Zn3GaFeO6 (space group R3m) | PBEsol | cell volume per atom 10.8 Å^3/atom